DFT results

When Ni (Fm-3m) is measured, the mean surface energy is 2.28 J/m² (solid-vapor surface). According to ADP (force field), the (0001) surface of hcp Ni (P63/mmc) (18.4 Å film) has an E<sub>surf</sub> of 1.92 J/m².